Computed values

Q: What does HSE06 give for triclinic NbReO6 (space group P-1)?
A: The calculated band gap is 2.40 eV.

Q: What does r²SCAN+rVV10 give for CsLaTe2 (space group Pmmn)?
A: The calculated band gap is 1.83 eV.